DFT results

Task: estimate the r2SCAN + T-matrix result for a substitutional vanadium impurity at the Al site in α-alumina (charge -1, 3 unpaired electrons) (remark: not checked against measurements; the defect's scattering is probably a little low; a charged defect's resonance can depend on the cell's size; leaves out scattering by the defect's spin or reorientation).
Answer: ν_res, lowest resonant scattering frequency of phonons, sharp or broad, from phase shifts 11 THz

Task: estimate the transition-state theory on RPBE with r2SCAN+rVV10's prefactor result for a single Ag adatom on bare CoSi2(111), ending in a Si-Co-Si trilayer (remark: the same calculation in r2SCAN+rVV10 missed its lab check on barriers).
Answer: adatom hop rate per path along the easy diffusion direction at 25 °C 7.2e+06 s⁻¹, adatom hop rate per path along the easy diffusion direction at 100 °C 1e+08 s⁻¹, adatom hop rate per path along the easy diffusion direction at 250 °C 2.1e+09 s⁻¹ and adatom hop rate per path along the easy diffusion direction at 400 °C 1.1e+10 s⁻¹

Task: estimate the LAK on r2SCAN geometries result for an O atom (bonded to 1 Ga and 3 Zn; 3.95 Å from the defect) at an O vacancy holding one H (charge +1; as H on metal; the missing O was bonded to 1 Ga and 3 Zn; nearest metals Ga at 1.8 Å, Zn at 2.1 Å, Zn at 2.6 Å, Zn at 2.8 Å and Ga at 3.2 Å) in amorphous Ga-Zn oxide (Ga:Zn = 1:5) (remark: such values missed their lab check; a learned potential made the glass).
Answer: nuclear quadrupole coupling constant C_Q of ¹⁷O -2.25 MHz

Q: What does r2SCAN meta-GGA give for N on O's site next to a vacancy of O in Cu2O (space group Pn-3m) (charge 0, Cs but nearly C2v symmetry, local vibrational mode: the 3rd highest of 3) (remark: its lab check passed, but had no case like this; a nearby empty level may soften the modes too much; may lie within the host's longitudinal optical band)?
A: The isotopic shift in harmonic frequency on replacing the defect's ¹⁴N with ¹⁵N is -16.2 cm-1.

Q: What does r2SCAN with half a core hole give for an O atom (neighbours In at 2.14 Å (which has 5 O), In at 2.24 Å (6 O), In at 2.26 Å (5 O), In at 2.30 Å (6 O)) in amorphous In-Ga-Zn oxide (In:Ga:Zn = 2:1:3) (defect-free, quenched sample 4, 1 eV broadening, energy scale calibrated to ZnO's measured peak) (remark: such values missed their lab check; a learned potential made the glass)?
A: The rising-edge energy at 0.25 Mb in the O K-edge absorption spectrum is 531.24 eV, the centroid energy of the O K-edge absorption spectrum between 528 and 548 eV is 538.14 eV, the photon energy of the 1st of 3 absorption maxima at the oxygen K edge is 533.0 eV, the position of the 2nd of 3 oxygen K-edge absorption peaks is 537.7 eV and the O K-edge photoabsorption peak location (no. 3 of 3) is 546.4 eV.

Q: What does HSE06 hybrid DFT give for a Si dangling bond (backed by two O and one Si) with added Cl near the interface of SiO2 on Si(111) (1.4 Å into the amorphous SiO2 from interface 1) (remark: one site in one model; the site was built around H, so may be tight; a lower structure may be missing; not checked against measurements)?
A: The Eb(Cl) at constant q = 0 (vs. free Cl atom, Eb > 0 means bound) is 4.54 eV, the energy gained on binding a free chlorine atom when the Fermi level lies at the valence band maximum of silicon is 3.91 eV, the binding energy Eb with respect to a free Cl atom (EF at Si mid-gap, Eb > 0 if bound) is 4.47 eV and the dissociation energy to release a free Cl atom with the Fermi level at the CBM of Si (positive if bound) is 4.54 eV.

Q: What does HSE06 on r2SCAN geometries give for an O atom (bonded to 1 In and 2 Ga at 1.83 to 2.12 Å) in amorphous indium gallium zinc oxide with an atomic ratio of In:Ga:Zn = 1:3:2 (defect-free, quenched sample 8) (remark: such values missed their lab check; a learned potential made the glass)?
A: The nuclear quadrupole coupling constant C_Q of ¹⁷O is 5.17 MHz.

Task: estimate the r2SCAN-D4/SMD//B3LYP-D4 result for Si–O bond cleavage in Si(CH2Cl)(CH3)2-OSiH3 (silylated oxide or low-k film cluster model) by HF2⁻ in aqueous solution (3 further explicit waters, etchant at 1 mol/L, associative path) (remark: this method missed its lab check; the change with temperature is unreliable).
Answer: log10(k_Eyring/s⁻¹) per bond at 80 °C with 1 mol/L etchant 0.6

Q: What does optB86b-vdW on r2SCAN geometries give for Pd migration by the vacancy mechanism in W2C (space group P-31m) (on W's site, paired with a vacancy of W) (remark: not checked against measurements; activation energies built on it missed their lab check)?
A: The energy barrier for migration parallel to [001] is 2.94 eV, the upper-bound activation energy for migration in three dimensions is 3.24 eV and the highest transition-state energy among the impurity hops, referenced to the ground-state impurity–vacancy complex is 1.37 eV.

Q: What does r2SCAN meta-GGA give for an O atom (bonded to 1 In, 1 Ga and 1 Zn; 3.35 Å from the defect) at interstitial H (charge +1; as a hydroxyl; nearest metals Ga at 2.4 Å, Ga at 2.6 Å, Ga at 2.8 Å, In at 3.1 Å and Zn at 3.1 Å) in amorphous indium gallium zinc oxide with an atomic ratio of In:Ga:Zn = 2:1:1 (remark: such values missed their lab check; a learned potential made the glass)?
A: The nuclear quadrupole coupling constant C_Q of ¹⁷O is 4.21 MHz and the asymmetry parameter of the nuclear quadrupole interaction is 0.73.

Task: estimate the r2SCAN meta-GGA result for interstitial Cl in amorphous Ga-Zn oxide (Ga:Zn = 2:1) (charge -1, as a chloride ion, with Cl bonded to Ga at 2.21 Å) (remark: a learned potential made the glass).
Answer: highest harmonic wavenumber of the defect with the host atoms frozen 303 cm-1 and q_Bader of that Cl -0.66 e

Task: estimate the r2SCAN meta-GGA result for a substitutional Co impurity at the Al site (CoAl) in rhombohedral lanthanum aluminate (net spin 0 μB at charge 0 and 1 μB at charge -1, in a metastable form at charge -1) (remark: a lower electronic state was found; such values missed their lab check).
Answer: PL band width W(0 K) for hole capture by the -1 state 0.59 eV

Q: What does harmonic transition-state theory on optB88-vdW//rev-vdW-DF2 give for the surface reaction Rh(cyclo[CCHCHCHCH])(C2H4)2_ads → Rh(C2H4)2_ads + cyclo[CCHCHCHCH]_ads on Rh(100) (remark: the same calculation in rev-vdW-DF2 missed its lab check on barriers; the saddle has no imaginary mode on a rigid slab)?
A: The 300 °C reverse rate constant per site at unit coverages, log10(k/s⁻¹) is 9.3.

Task: estimate the r2SCAN+rVV10 result for the reaction O-H* + Sn(OMe)4 → O-Sn(OMe)3* + MeOH (first ligand exchange) on hydroxylated In2O3 (bixbyite) (111), 3.4 bridging OH/nm^2 (1.78 nm² cell) (remark: the saddle may be that of another motion).
Answer: ZPE(TS) − ZPE(adsorbed state) 0.01 eV and ZPE correction to the apparent activation barrier, measured from the separated reactants 0.07 eV

Task: estimate the HSE06//r2SCAN+rVV10 result for initially bare monoclinic WO3(001), after replacing 2.8 O per nm² by S (1.08 nm² cell).
Answer: change in vacuum level on surface modification, aligned to the potential in the slab interior -0.71 eV

Q: What does r2SCAN meta-GGA give for interstitial Pd in CaF2 (space group Fm-3m) (remark: the spin is unsure; a lower state may be missing)?
A: The no. of unpaired e⁻ (charge +2) is 2, the no. of unpaired e⁻ (charge +1) is 1, the no. of unpaired e⁻ (charge 0) is 0.0, the no. of unpaired e⁻ (charge -2) is 0.0, the Pd site-projected magnetic moment inside the PAW augmentation sphere, defect charge +2 is 1.48 μ_B and the Pd site-projected magnetic moment inside the PAW augmentation sphere, defect charge +1 is 0.86 μ_B.